Compound & Case & Theory & Remark & Segregation energy from a substitutional site in bulk NiSi2 (negative if bound) [eV] \\
\hline
P-for-Ni substitution at the Σ5 (310)[001] STGB of fluorite NiSi2 & segregation site: most compressed Ni, boundary area per solute atom = 0.92 nm² & r²SCAN & not checked against measurements & -0.32 \\